compound & symmetry & system & theory & volume [A^3/atom] \\
\hline
In$_{2}$MgSe$_{4}$ & I422, tetragonal & - & DFT (PBEsol) & 25.4 \\
HfPtSSe3 & P3m1 & +4.5% biaxial strain in the (0001) plane & rVV10 & 24.6 \\